Calculated properties

Within GGA-PBEsol, Ru_3/H:Si(100)-(2×1), each dimer atom singly H-capped (lowest-energy configuration found, surface reaction allowed) (remark: the same calculation in r2SCAN+rVV10 missed its lab check; an atom lies within the surface; the lowest form lies wholly beneath the top layer; it reacts with the surface, and a lower structure may well be missing) is found to have an Eb = [n E_adatom/slab − E_cluster/slab − (n − 1) E_slab]/n of 0.56 eV and a per-atom energy with the bulk metal as zero of 0.92 eV. An Al atom (bonded to O and 2 C, and to F of the surface) of intact adsorbed AlMe2(OiPr) on amorphous Al2O3 with 7.2 F per nm² (coverage 0.90 per nm²) was studied in r2SCAN on r2SCAN+rVV10 geometries (remark: one small patch, and a learned potential made the glass; the surface is metastable, as it has a lower form; a bond of the surface opens), where its Bader charge on Al in the ground state equals 2.36 e, its final-state Bader charge of Al, including the core-hole charge equals 2.56 e and its Bader electron gain ΔN of the adsorbate in response to core ionization (overestimates the transferred charge) equals 0.11. Cl-doped γ-InSe (space group R3m), 6.25% Cl on the Se sublattice, 1.1×10²¹ cm⁻³ (layered bulk crystal, neutral dopants repeated periodically, site touching 3 In in the upper half of its layer along z, lattice constants of the undoped crystal (r2SCAN+rVV10), SOC excluded) was studied in r2SCAN on r2SCAN+rVV10 geometries (remark: not checked against measurements; one dopant per cell can't show mixed charge states), where its n/ND equals 1. Ta_{Ga} in monoclinic gallium(III) oxide (charge state +1, total spin 1/2, Ga site with CN = 6 (avg. Ga–O 2.00 Å), point group ≈ Cs) was studied in PBEsol on HSE06 geometries (remark: sensitive to the k-mesh), where its net unpaired spin on all gallium atoms combined equals 0.19 electrons, its net unpaired spin on all oxygen atoms combined equals 0.35 electrons and its net unpaired spin on all tantalum atoms combined equals 0.47 electrons. A Ga atom (neighbours O at 1.82, 1.83, 1.85 and 1.86 Å; nearest metal Ga at 3.05 Å) in amorphous indium gallium zinc oxide with an atomic ratio of In:Ga:Zn = 1:4:1 (defect-free, melt-quenched sample 3) was studied in HSE06 ΔSCF on r2SCAN geometries (remark: not checked against measurements; a learned potential made the glass), where its Ga 2p XPS binding energy shift vs. the mean over Ga atoms in the defect-free film equals -0.14 eV. The reaction N-GaMe2* + N2H4 → N-GaMe(NHNH2)* + CH4 (co-reactant's ligand exchange; following N-H* + GaMe3 → N-GaMe2* + CH4; the grafted Ga is bonded to one N and one NH2 of the surface) on β-Si3N4(0001) with 6.0 NH2 and 6.0 NH per nm² (1.50 nm² cell) was studied in HSE06-D3(BJ)//r2SCAN+rVV10 with a ωB97M-V cluster correction (remark: not checked against measurements), where its adsorption energy E_ads of the reactant (negative = exothermic) equals -0.53 eV, its reaction energy with reactants and products at infinite separation equals -0.62 eV, its relative energy of the adsorbed product state before desorption (separated reactants = 0) equals -0.80 eV and its volatile by-product desorption energy equals 0.18 eV. Within rev-vdW-DF2, the reaction Rh(EtCp)(cod)* → Rh(cod)* + (EtCp)* on Rh(211) precovered with 11.2 H per nm² (1.78 nm² cell, cod: 1,5-cyclooctadiene) is found to have a r(Rh···C) of the scissile bond in the transition structure of 3.00 Å, a magnitude of the imaginary frequency at the transition state in the rigid-slab approximation of 20 cm⁻¹, a net Bader charge of the adsorbate at the transition state of 0.27 e and a ZPE correction to Ea,fwd of 0.00 eV. Within RPBE on r2SCAN geometries, the recoil ejection of F from the surface of pristine Ge(100) in the p(2×2) buckled-dimer reconstruction after an uptake of 1.6 F atoms nm⁻² (outermost F atom with 1 F-Ge bond to the surface, recoil along the outward surface normal, 1.28 nm² cell, 0 K) (remark: the same calculation in r2SCAN missed its lab check on differences between elements' cohesive energies) is found to have an unrelaxed removal energy of neutral F (all atoms fixed) of 4.60 eV. Within HSE06 on r2SCAN+rVV10 geometries, wurtzite Zn0.67Mg0.33O with Na on 8.33% of the cation sites and compensating vacancies on 4.17% of the O sites (stress-free, single Zn28Mg16Na4O46 special quasirandom structure, lowest-barrier path found without constraints for polarization reversal in 48 formula units) (remark: not checked against measurements) is found to have a ferroelectric switching barrier of 58.3 meV per formula unit. Within HSE06-D3(BJ)//r2SCAN+rVV10, the reaction O-SiHCl2* + OH → O-SiCl2(OH)* + H (ligand's substitution by a radical; following O-H* + SiHCl3 → O-SiHCl2* + HCl; the grafted Si is bonded to one O of the surface) on α-cristobalite SiO2(101) slab with 4.9 single Si–OH groups per square nanometer of surface (1.63 nm² supercell) (remark: not checked against measurements) is found to have a reaction energy with reactants and products at infinite separation of -1.90 eV. the third intermediate in the aqueous cleavage of the Ge-O bond of GeF3-OSiH3 (a cluster model of SiGe's oxide) by acid hydrolysis with H3O⁺ (3 further explicit waters, etchant at 1 mol/L, associative path; at this point: adduct) was studied in B3LYP-D4/C-PCM, where its r(Ge–O_leaving) equals 1.941 Å. Within r²SCAN, Nb dissolved in hafnium carbide in Fm-3m (chemical potentials bounded by the elemental phases or spontaneous vacancy formation, competing compounds not considered) (remark: this method missed its lab check) is found to have an equilibrium activation energy for diffusion by the Hf vacancy mechanism, relative to its most stable site (Hf-rich limit) of 14.25 eV and an activation energy for Hf-vacancy-mediated diffusion at equilibrium under C-rich conditions, referenced to the most stable site of 12.81 eV. Within HSE06 on r2SCAN geometries, an O atom (bonded to 2 In and 1 Ga; 2.98 Å from the defect) at an O vacancy holding two H (charge +2; as one H on metal and a hydroxyl; the missing O was bonded to 3 In and 1 Zn; nearest metals In at 2.1 Å, In at 2.3 Å, Zn at 2.3 Å, In at 2.6 Å and Ga at 3.3 Å) in amorphous In-Ga-Zn oxide (In:Ga:Zn = 4:1:1) (remark: such values missed their lab check; a learned potential made the glass) is found to have a C_Q(¹⁷O) of 6.23 MHz. Within r2SCAN+rVV10, an unsupported (001) slab of rutile GeO2 (space group P42/mnm) containing 10 cation layers (4 adsorbed H2O per face in a 2×2 cell (78 Å²)) (remark: not checked against measurements) is found to have a surface stress σs parallel to the 8.81 Å side of the cell (+ tensile, − compressive) of -0.72 N/m, a surface stress σs perpendicular to the 8.81 Å cell vector (negative if compressive) of -0.72 N/m and a shear surface stress along the 8.81 Å cell edge (absolute value) of 0.01 N/m. Within transition-state theory on r2SCAN+rVV10, the reaction GaCl3(g) → GaCl2* + Cl* (dissociative adsorption; GaCl2 goes to the P atom and Cl to the In atom) at two bonded surface atoms (bare In and bare P) on clean InP(110) (1.47 nm² cell) (remark: this method missed its lab check on barriers) is found to have a log10(k/s⁻¹) from the adsorbed state at 400 °C of 6.4, a log10(k/s⁻¹) from the adsorbed state at 550 °C of 7.6 and a log10(k/s⁻¹) from the adsorbed state at 700 °C of 8.4. Within r2SCAN + transition-state theory with r2SCAN vibrations, MoSi2 in I4/mmm (0.2 at.% excess Mo) (remark: this method missed its lab check on diffusion in compounds; may not be converged with the cell's size; a lower path may exist) is found to have an Ea of Si net-transport diffusivity (not tracer) at 300 °C, ∥ c of 2.25 eV, a lg D of Si parallel to c at 100 °C, mass-transport diffusivity rather than tracer diffusivity, D in cm² s⁻¹ of -32.3, a lg D of Si parallel to c at 300 °C, mass-transport diffusivity rather than tracer diffusivity, D in cm² s⁻¹ of -21.7, a lg D of Si parallel to c at 400 °C, mass-transport diffusivity rather than tracer diffusivity, D in cm² s⁻¹ of -18.8, a pre-exponential factor of the net-transport (non-tracer) diffusion coefficient of Si along the c axis of 0.01 cm²/s and a c-axis diffusion activation volume of Si for net transport, not tracer diffusion of 0.86 atomic volumes.